Simulation summary

Q: What does r2SCAN give for rhombohedral CeHfN2 in #166?
A: The mean surface energy of the equilibrium shape is 1.32 J/m², the share of the equilibrium shape on its main form of face is 98 %, the flatness of the equilibrium shape is 1, the elongation of the equilibrium shape is 1.04, the sphericity of the equilibrium shape is 0.82 and the formation energy of a 5 nm particle is -1.710 eV per atom.

Q: What does r2SCAN give for orthorhombic MoO3 in #43?
A: The mean surface energy of the equilibrium shape is 0.13 J/m², the share of the equilibrium shape on its main form of face is 50 % and the flatness of the equilibrium shape is 1.93.

Q: What does r²SCAN+rVV10 give for MgIn4Te4 in C2/m?
A: The mean surface energy of the equilibrium shape is 0.37 J/m², the share of the equilibrium shape on its main form of face is 25 %, the flatness of the equilibrium shape is 1.49, the elongation of the equilibrium shape is 1.01, the sphericity of the equilibrium shape is 0.91 and the formation energy of a 5 nm particle is -0.355 eV per atom.

Q: What does r2SCAN give for orthorhombic Ba3Y2O6 in #64?
A: The mean surface energy of the equilibrium shape is 0.71 J/m², the share of the equilibrium shape on its main form of face is 41 %, the flatness of the equilibrium shape is 1.32, the elongation of the equilibrium shape is 1.14 and the formation energy of a 5 nm particle is -3.115 eV per atom.

Q: What does r²SCAN+rVV10 give for cubic Ba3BiAs3 in #198?
A: The mean surface energy of the equilibrium shape is 0.63 J/m², the flatness of the equilibrium shape is 1, the elongation of the equilibrium shape is 1 and the formation energy of a 5 nm particle is -0.967 eV per atom.

Task: estimate the r2SCAN result for monoclinic CsLa8Zn4Ge3AsO9 in #11.
Answer: mean surface energy of the equilibrium shape 0.61 J/m², share of the equilibrium shape on its main form of face 52 %, flatness of the equilibrium shape 2.15, elongation of the equilibrium shape 1, sphericity of the equilibrium shape 0.81 and formation energy of a 5 nm particle -2.279 eV per atom

Task: estimate the r2SCAN result for cubic Ti3Re4Si in #229 (remark: with most of the surface rearranged).
Answer: mean surface energy of the equilibrium shape 2.75 J/m², share of the equilibrium shape on its main form of face 53 %, flatness of the equilibrium shape 1, elongation of the equilibrium shape 1, sphericity of the equilibrium shape 0.98 and formation energy of a 5 nm particle -0.106 eV per atom

Q: What does r2SCAN give for rhombohedral Ti8C2N3 in #166?
A: The mean surface energy of the equilibrium shape is 2.00 J/m², the share of the equilibrium shape on its main form of face is 94 %, the flatness of the equilibrium shape is 1.02, the elongation of the equilibrium shape is 1, the sphericity of the equilibrium shape is 0.83 and the formation energy of a 5 nm particle is -1.096 eV per atom.